| compound | symmetry | theory | result |
|---|---|---|---|
| Zr$_2$NiGa$_3$ | Cm | DFT-r2SCAN | interband ε2 (3 eV) 15; interband ε2 (5 eV) 12 |
| YAuGa | Imm2 | DFT-r2SCAN | interband ε2 (0.5 eV) 21; interband ε2 (0.75 eV) 30; interband ε2 (1 eV) 26; interband ε2 (1.25 eV) 37; interband ε2 (1.5 eV) 25; interband ε2 (2 eV) 15 |
| Pd$_5$ZnP | P4/mmm | DFT-r2SCAN | interband ε2 (0.5 eV) 37; interband ε2 (0.75 eV) 29; interband ε2 (1 eV) 34; interband ε2 (1.25 eV) 33; interband ε2 (1.5 eV) 30; interband ε2 (2 eV) 24 |
| Ti$_3$Ni$_3$GeSi$_2$ | P-62m | DFT-r2SCAN | interband ε2 (3 eV) 16; interband ε2 (5 eV) 8.4 |
| CaIrSi | P4/nmm | DFT-r2SCAN | interband ε2 (0.5 eV) 8.4; interband ε2 (0.75 eV) 2.4; interband ε2 (1 eV) 6.5; interband ε2 (1.25 eV) 16; interband ε2 (1.5 eV) 25; interband ε2 (2 eV) 14 |
| Y$_3$RhPd$_2$ | P4/mmm | DFT-r2SCAN | interband ε2 (3 eV) 6.7; interband ε2 (5 eV) 9.6 |
| Bi$_3$O$_5$ | C2/m | DFT-r2SCAN | interband ε2 (0.5 eV) 0.00; interband ε2 (0.75 eV) 0.00; interband ε2 (1 eV) 0.00; interband ε2 (1.25 eV) 0.05; interband ε2 (1.5 eV) 0.56; interband ε2 (2 eV) 0.75 |
| Sc$_3$Pt$_2$Si$_4$ | C2/m | DFT-r2SCAN | interband ε2 (0.5 eV) 68; interband ε2 (0.75 eV) 45; interband ε2 (1 eV) 30; interband ε2 (1.25 eV) 24; interband ε2 (1.5 eV) 23; interband ε2 (2 eV) 22 |